Q: What does r2SCAN give for tetragonal AgZnVO4 (I-4)?
A: The bulk modulus B0 is 50 GPa.

Q: What does r²SCAN+U give for K2Ti3F11 (Amm2)?
A: The atomic volume is 17 Å³ per atom.